{"compound": "Ag3Cl2Br", "space_group": "P-6m2, No. 187", "system": "on the lattice of Na3Cl2Br", "method": "PBE", "mean NN distance [Å]": 2.895, "Ag-site bond length averaged over the 6 nearest neighbours [Å]": 2.917}
{"compound": "Ag3Cd", "space_group": "P6_3/mmc, No. 194", "system": "+1.5% uniaxial strain along [0001], other dimensions held", "method": "PBEsol", "mean NN distance [Å]": 2.883, "min. Cd–1NN distance [Å]": 2.901, "largest Cd–ligand distance in the first coordination shell [Å]": 2.945}
{"compound": "Mg2Cd2SeTe3", "space_group": "Fmm2, No. 42", "system": "+2.4% biaxial strain in the (001) plane", "method": "PET-OMAD-S+D3(BJ) (machine-learned potential)", "cell volume per atom [Å³ per atom]": 31.1}
{"compound": "InGa2ScN4", "space_group": "P3m1, No. 156", "system": "+1% uniaxial strain along [0001], other dimensions held", "method": "CHGNet 0.3.0 (machine-learned potential)", "strain energy [meV atom⁻¹]": 0.948, "uniaxial stress σ (positive in tension) [GPa]": 2.243}
{"compound": "Sc3CoC4", "space_group": "Immm", "method": "SCAN", "density of electronic states g(E) within roughly 0.2 eV on either side of the Fermi level [states/eV per atom]": 0.348}
{"compound": "Hf2ZrGeO8", "space_group": "Cmmm, No. 65", "method": "PET-OMat-S (machine-learned potential)", "cell volume per atom [Å³ per atom]": 12.0}
{"compound": "AgInCl4", "space_group": "C2/m, No. 12", "method": "LAK", "calculated Eg^dir [eV]": 2.510}
{"compound": "LiAg7", "space_group": "Fm-3m, No. 225", "method": "PET-OMAD-S (machine-learned potential)", "wavenumber of the lowest-lying optical phonon at the Brillouin zone centre (negative if imaginary) [cm^-1]": 71.08}